{"compound": "GaTaMo₂Te₃", "space_group": "#11", "method": "r2SCAN+rVV10", "G [GPa]": 23, "Young's modulus (Y) [GPa]": 57}
{"compound": "NaCeZr₂N₄", "space_group": "#166", "method": "PBEsol", "remark": "the magnetic order is undecided", "maximum on-site magnetic moment [Bohr magnetons]": 0.49, "μ_0M_s [T]": 0.09, "absolute spin polarisation at the Fermi level [%]": 8, "lowest energy among non-FM spin configurations, referenced to FM [meV per magnetic atom]": 0.0}
{"compound": "Zn₅O₄S", "space_group": "#82", "method": "r2SCAN", "bulk modulus K [GPa]": 131}
{"compound": "Li₂ZnO₂", "space_group": "#194", "method": "r2SCAN+rVV10", "atomic volume [A^3/atom]": 9.5}
{"compound": "SiAs", "space_group": "#194", "system": "interstitial H (Hᵢ)", "method": "r2SCAN+rVV10, against HSE06's band edges", "donor depth below E_c [eV]": 0.58, "acceptor energy level E_A measured from the top of the valence band [eV]": 0.37, "distance of the deepest charge transition level from the closer band edge [eV]": 0.37, "formation energy of H_i⁺ at the VBM [eV]": 1.31}
{"compound": "LiPd₂ScSe₂", "space_group": "#122", "method": "r2SCAN", "ρ_calc [g/cm^3]": 6.26, "ΔE vs. competing phases [meV per atom]": 225, "cohesive energy [eV per atom]": 4.14}
{"compound": "NaSbO₂(OH)₂", "space_group": "#12", "method": "HSE06", "calculated E_g (direct) [eV]": 4.70}
{"compound": "V5S8", "space_group": "C2/m", "method": "r2SCAN", "formation energy [eV per atom]": -1.20}